First-principles data

Task: estimate the derived from our DFT code (r²SCAN) and from the RPA on formation and cohesion (on r²SCAN's orbitals) result for Ir2Ca2Ge (Immm, #71).
Answer: formation energy difference (RPA − DFT) 0.11 eV atom⁻¹

Task: estimate the derived from VASP (r²SCAN) and from the RPA on formation and cohesion (on r²SCAN's orbitals) result for Hf2MgC (P6_3/mmc, #194).
Answer: formation energy difference (RPA − DFT) 0.056 eV atom⁻¹

Task: estimate the derived from our DFT code (r²SCAN) and from the RPA on formation and cohesion (on r²SCAN's orbitals) result for SnZnCu2Se2S2 (Fmm2, #42).
Answer: formation energy difference (RPA − DFT) -0.035 eV atom⁻¹

Q: What does derived from our DFT code (r²SCAN) and from the RPA on formation and cohesion (on r²SCAN's orbitals) give for LaSrTe2 (P-3m1, #164)?
A: The formation energy difference (RPA − DFT) is 0.096 eV atom⁻¹.

Task: estimate the derived from VASP (r²SCAN) and from the RPA on formation and cohesion (on r²SCAN's orbitals) result for Mg2Pt3Sn2 (R3m).
Answer: formation energy difference (RPA − DFT) -0.01 eV atom⁻¹

Q: What does derived from our DFT code (r²SCAN) and from the RPA on formation and cohesion (on r²SCAN's orbitals) give for AlY5Se4 (I4/m, #87)?
A: The formation energy difference (RPA − DFT) is 0.014 eV atom⁻¹.

Task: estimate the derived from our DFT code (r²SCAN) and from the RPA on formation and cohesion (on r²SCAN's orbitals) result for 8H-ZnS (P6_3mc, #186).
Answer: formation energy difference (RPA − DFT) -0.049 eV atom⁻¹

Task: estimate the derived from our DFT code (r²SCAN) and from the RPA on formation and cohesion (on r²SCAN's orbitals) result for Al6Co (Cmcm, #63).
Answer: formation energy difference (RPA − DFT) -0.016 eV atom⁻¹